DFT results

tetragonal ScMgZr₂O (scandium magnesium zirconium oxide) (P4/mmm, no. 123)
functional: r2SCAN
density of states at the Fermi level: 0.55 per eV per atom

rhombohedral intermetallic NaSr₃Mg₈ (R3m, no. 160)
functional: r2SCAN
mean atoms-in-molecules (AIM) charge on Na: 0.75 e
mean atoms-in-molecules (AIM) charge on Sr: 1.19 e
mean atoms-in-molecules (AIM) charge on Mg: -0.54 e

monoclinic CsNaIn₂I₄ (cesium sodium indium iodide) (P2/m, no. 10)
functional: r²SCAN+rVV10
mean atoms-in-molecules (AIM) charge on Cs: 0.78 e
mean atoms-in-molecules (AIM) charge on Na: 0.89 e
mean atoms-in-molecules (AIM) charge on In: 0.64 e
mean atoms-in-molecules (AIM) charge on I: -0.74 e

tetragonal intermetallic Fe₂RhCu (P4/mmm, no. 123)
functional: r2SCAN
interband imaginary permittivity ε″ at 3 eV: 16
interband imaginary permittivity ε″ at 5 eV: 6.8

hexagonal La₂Mg₃Zn₃Ge₃ (lanthanum magnesium zinc germanide) (P6̄2m, no. 189)
functional: r2SCAN
lightness (L*): 81
color coordinate a*: -2
color parameter b*: 4
CIELAB chroma C*: 5

C15 Fe₂Ti
functional: r2SCAN
reflectivity (450 nm): 51 %
reflectivity (550 nm): 62 %
reflectivity (633 nm): 65 %
reflectivity (650 nm): 65 %

ThHfFe2H6 (R-3m)
functional: r²SCAN shifted to the HSE06 gap
calculated absorption onset relative to the band gap: 0.00 eV
photon energy hν at the 10 per micron onset of direct absorption: 1.58 eV
direct contribution to the absorption coefficient at 589 nm: 36 per μm
ideal solar cell efficiency η (thickness L = 0.5 μm, direct absorption): 33.0 %

monoclinic Ca₄Nb₂O₉ (calcium niobium oxide) (P2₁/c, no. 14)
functional: r2SCAN
r2SCAN gap without SOC: 3.57 eV

trigonal intermetallic HfTaMn₄ (P3̄m1, no. 164)
functional: r2SCAN
net spin moment: 0.00 μB per atom

orthorhombic Ca₂IrPtGe₄ (calcium iridium platinum germanide) (Amm2, no. 38)
functional: r2SCAN
DOS(EF) (with SOC): 0.36 per eV per atom

triclinic K₂Ni₂HfSe₄ (potassium nickel hafnium selenide) (P1̄, no. 2)
functional: r2SCAN
effective mass of electrons: 0.52 m_e

cubic PdAs₂ (palladium arsenide) (Pa3̄, no. 205)
functional: r2SCAN
density of states at the Fermi level: 0.15 per eV per atom